DFT results

Task: estimate the r²SCAN result for a random zinc-blende GaAs0.75Sb0.25 alloy.
Answer: unit-cell edge length a 5.783 angstrom, As-Ga bond length (average) 2.471 angstrom and Ga-Sb bond length (average) 2.612 angstrom

Task: estimate the HSE result for Si-doped polar orthorhombic (Pca2_1) Hf0.5Zr0.5O2 with Si on 3.12% of the cation sites and uncompensated vacancies on 1.56% of the O sites (fully relaxed, single Zr16Hf15SiO63 SQS) (remark: not checked against measurements).
Answer: unit-cell edge length a 5.265 angstrom, b-axis lattice parameter 5.037 angstrom and unit-cell dimension along the c axis 5.078 angstrom

Q: What does GGA-PBEsol give for Zn-doped GaN in the planar-constrained layered hexagonal phase (12.5% cation substitution, compensating vacancies at 4.17% of N sites) (fully relaxed, single Ga42Zn6N46 SQS) (remark: not checked against measurements)?
A: The unit-cell edge length a is 3.336 angstrom and the unit-cell dimension along the c axis is 4.666 angstrom.

Q: What does DFT-LDA give for B-substituted AlN in the layered hexagonal phase, kept flat, with B at 4.17% cation-site occupancy (in-plane lattice fixed to that of wurtzite (0001) at 0% biaxial strain, one Al46B2N48 special quasirandom structure) (remark: not checked against measurements)?
A: The unit-cell edge length a is 3.067 angstrom and the unit-cell dimension along the c axis is 4.429 angstrom.

Task: estimate the r²SCAN+rVV10 result for perovskite SrHfO3 with 1 Hf replaced by Sc and 1 O by F in a supercell of 8 formula units (lowest-energy configuration found, zero stress, space group P1, pseudocubic axes with a ≤ b ≤ c) (remark: not checked against measurements).
Answer: unit-cell edge length a 4.075 angstrom, unit cell parameter b 4.075 angstrom, length of lattice vector c 4.076 angstrom, cell volume divided by the number of formula units 67.67 Å3, mean interoctahedral B–X–B bond angle 157.2 degrees and largest cell-angle deviation Δθ_max from 90° 0.2 degrees

Task: estimate the r²SCAN+rVV10 result for Gd-substituted AlN in the layered hexagonal phase, kept flat, with Gd at 41.7% cation-site occupancy (fully relaxed, single Al28Gd20N48 SQS) (remark: not checked against measurements).
Answer: unit-cell edge length a 3.603 angstrom and unit-cell dimension along the c axis 4.735 angstrom

Task: estimate the DFT-LDA result for sphalerite-structure GaN:Y (16.7 at.% of cations) (fully relaxed, single Ga40Y8N48 SQS) (remark: not checked against measurements).
Answer: unit-cell edge length a 4.575 angstrom

Q: What does GGA-PBEsol give for layered hexagonal (held flat) Al0.75Sc0.25N with Ca on 2.08% of the cation sites and Zr on 2.08% of the cation sites (stress-free, one quasi-random Al34Sc12ZrCaN48 cell) (remark: not checked against measurements)?
A: The unit-cell edge length a is 3.423 angstrom and the unit-cell dimension along the c axis is 4.277 angstrom.

Q: What does DFT-LDA give for zb-AlN:Si with Si on 18.8% of cation sites and compensating cation vacancies on 6.25% (fully relaxed, single Al36Si9N48 SQS) (remark: not checked against measurements)?
A: The unit-cell edge length a is 4.307 angstrom.

Q: What does GGA-PBEsol give for polar orthorhombic (Pca21) HfO2 with Al on 6.25% of the cation sites and Ta on 6.25% of the cation sites (stress-free, one quasi-random Hf28Al2Ta2O64 cell) (remark: not checked against measurements)?
A: The unit-cell edge length a is 5.230 angstrom, the b-axis lattice parameter is 4.981 angstrom and the unit-cell dimension along the c axis is 5.019 angstrom.

Task: estimate the GGA-PBEsol result for polar orthorhombic (Pca21) Hf0.5Zr0.5O2 with Al on 6.25% of the cation sites and Ta on 6.25% of the cation sites (stress-free, one quasi-random Hf14Zr14Al2Ta2O64 cell) (remark: not checked against measurements).
Answer: unit-cell edge length a 5.243 angstrom, b-axis lattice parameter 4.996 angstrom and unit-cell dimension along the c axis 5.032 angstrom

Task: estimate the r²SCAN result for wurtzite GaN with Mg on 25% of the cation sites and Ta on 12.5% of the cation sites (stress-free, one quasi-random Ga30Mg12Ta6N48 cell) (remark: not checked against measurements).
Answer: unit-cell edge length a 3.266 angstrom and unit-cell dimension along the c axis 5.232 angstrom

Task: estimate the GGA-PBEsol result for zinc blende Al0.75Sc0.25N with Ge on 18.8% of the cation sites and compensating vacancies on 6.25% of the cation sites (stress-free, one quasi-random Al24Sc12Ge9N48 cell) (remark: not checked against measurements).
Answer: unit-cell edge length a 4.493 angstrom

Task: estimate the GGA-PBEsol result for polar orthorhombic (Pca21) ZrO2 with Sc on 6.25% of the cation sites and compensating vacancies on 1.56% of the O sites ((001) layer biaxially strained by -3%, one Zr30Sc2O63 quasirandom cell, no configurational averaging) (remark: not checked against measurements).
Answer: unit-cell edge length a 5.089 angstrom, b-axis lattice parameter 4.898 angstrom and unit-cell dimension along the c axis 5.189 angstrom

Q: What does HSE give for magnesium- and silicon-codoped wurtzite AlN, with 16.7% and 16.7% of cation sites occupied, respectively (fully relaxed, single Al32Mg8Si8N48 SQS) (remark: not checked against measurements)?
A: The unit-cell edge length a is 3.117 angstrom and the unit-cell dimension along the c axis is 4.980 angstrom.

Q: What does r²SCAN+rVV10 give for a rutile cell of 8 TiO2 formula units with 2 Ti replaced with Sc and 1 O atom removed (lowest arrangement found, (110) film clamped to the lattice of IrO2, space group Imm2, the ideal rutile cell's axes a ≤ b) (remark: not checked against measurements; for one orientation of the dopants)?
A: The unit-cell edge length a is 4.547 angstrom, the unit cell parameter b is 4.547 angstrom, the length of lattice vector c is 3.163 angstrom, the cell volume divided by the number of formula units is 32.55 Å3 and the largest cell-angle deviation Δθ_max from 90° is 5.2 degrees.

Q: What does r²SCAN give for polar orthorhombic (Pca21) Hf0.25Zr0.75O2 with Gd on 12.5% of the cation sites and compensating vacancies on 3.12% of the O sites (stress-free, one quasi-random Zr21Hf7Gd4O62 cell) (remark: not checked against measurements; the polar phase is strongly distorted; a more distorted form of the stress-free polar phase is lower)?
A: The unit-cell edge length a is 5.271 angstrom, the b-axis lattice parameter is 5.136 angstrom and the unit-cell dimension along the c axis is 5.141 angstrom.

Task: estimate the GGA-PBEsol result for Cu3Au-type Pt3Zn.
Answer: lattice parameter along the a axis 3.875 angstrom
Experimentally, it has a = 3.893 Å (L1_2, below about 800 C).

Q: What does r²SCAN+rVV10 give for the polar Pca2₁ phase of HfO2 with 6.25 cat.% Ce (fully relaxed, single Hf30Ce2O64 SQS)?
A: The unit-cell edge length a is 5.252 angstrom, the b-axis lattice parameter is 5.046 angstrom and the unit-cell dimension along the c axis is 5.073 angstrom.

Q: What does DFT-LDA give for ZB GaN containing 25% zinc and 25% hafnium (cation basis) (fully relaxed, single Ga24Zn12Hf12N48 SQS) (remark: not checked against measurements)?
A: The unit-cell edge length a is 4.579 angstrom.

Q: What does r²SCAN give for Y3AlC3 (space group Pmma) (lattice parameters b < a < c) (remark: without dispersion, so weakly bound layers or chains may lie too far apart)?
A: The lattice parameter along the a axis is 7.061 angstrom, the unit-cell parameter b is 3.577 angstrom and the length of lattice vector c is 9.971 angstrom.

Q: What does GGA-PBEsol give for o-Hf0.5Zr0.5O2 (Pca2₁, polar) (fully relaxed, single Hf16Zr16O64 SQS)?
A: The unit-cell edge length a is 5.242 angstrom, the b-axis lattice parameter is 5.034 angstrom and the unit-cell dimension along the c axis is 5.056 angstrom.

Q: What does r²SCAN+rVV10 give for TiO2 (structure type: anatase) ((101) epilayer, biaxial strain -3%, SG C2/m, parent anatase axes) (remark: not checked against measurements)?
A: The unit-cell edge length a is 3.838 angstrom, the unit cell parameter b is 3.662 angstrom, the length of lattice vector c is 9.420 angstrom, the cell volume divided by the number of formula units is 33.03 Å3 and the largest cell-angle deviation Δθ_max from 90° is 3.7 degrees.

Q: What does r²SCAN+rVV10 give for polar orthorhombic (Pca21) Hf0.5Zr0.5O2 with Ga on 12.5% of the cation sites and compensating vacancies on 3.12% of the O sites ((001) layer biaxially strained by 0%, one Hf14Zr14Ga4O62 quasirandom cell, no configurational averaging) (remark: not checked against measurements)?
A: The unit-cell edge length a is 5.251 angstrom, the b-axis lattice parameter is 5.015 angstrom and the unit-cell dimension along the c axis is 5.061 angstrom.

Task: estimate the r²SCAN result for polar orthorhombic (Pca21) HfO2 with Si on 6.25% of the cation sites (stress-free, one quasi-random Hf30Si2O64 cell) (remark: not checked against measurements).
Answer: unit-cell edge length a 5.298 angstrom, b-axis lattice parameter 4.997 angstrom and unit-cell dimension along the c axis 5.033 angstrom

Q: What does r²SCAN give for Gd-doped wurtzite AlN with Gd on 8.33% of cation sites ((0001) layer biaxially strained by -3%, one Al44Gd4N48 quasirandom cell, no configurational averaging) (remark: not checked against measurements)?
A: The unit-cell edge length a is 3.077 angstrom and the unit-cell dimension along the c axis is 5.142 angstrom.

Q: What does r²SCAN give for AlN (wurtzite), Hf content 6.25% of cation sites, compensating cation vacancies 2.08% of cation sites ((0001) layer biaxially strained by -2%, one Al44Hf3N48 quasirandom cell, no configurational averaging) (remark: not checked against measurements)?
A: The unit-cell edge length a is 3.079 angstrom and the unit-cell dimension along the c axis is 5.066 angstrom.

Q: What does DFT-LDA give for polar orthorhombic (Pca21) HfO2 ((001) film at 0% biaxial strain) (remark: not checked against measurements)?
A: The unit-cell edge length a is 5.182 angstrom, the b-axis lattice parameter is 4.977 angstrom and the unit-cell dimension along the c axis is 4.997 angstrom.

Q: What does DFT-LDA give for the polar Pca2₁ phase of Hf0.5Zr0.5O2 with 12.5 cat.% Ce ((001) layer biaxially strained by 0%, one Hf14Zr14Ce4O64 quasirandom cell, no configurational averaging) (remark: not checked against measurements)?
A: The unit-cell edge length a is 5.230 angstrom, the b-axis lattice parameter is 5.050 angstrom and the unit-cell dimension along the c axis is 5.076 angstrom.

Task: estimate the r²SCAN result for SrPtSb (space group P-6m2) (remark: without dispersion, so weakly bound layers or chains may lie too far apart).
Answer: lattice parameter along the a axis 4.525 angstrom and length of lattice vector c 4.570 angstrom
Measurements on it find a = 4.504, c = 4.507 Å (ordered AlB2 type).

Q: What does r²SCAN give for wurtzite AlN with Mg on 25% of the cation sites and V on 12.5% of the cation sites (stress-free, one quasi-random Al30Mg12V6N48 cell) (remark: not checked against measurements)?
A: The unit-cell edge length a is 3.183 angstrom and the unit-cell dimension along the c axis is 5.033 angstrom.

Q: What does r²SCAN+rVV10 give for wurtzite AlN with Sr on 25% of the cation sites and Hf on 25% of the cation sites (stress-free, one quasi-random Al24Sr12Hf12N48 cell) (remark: not checked against measurements)?
A: The unit-cell edge length a is 3.451 angstrom and the unit-cell dimension along the c axis is 5.259 angstrom.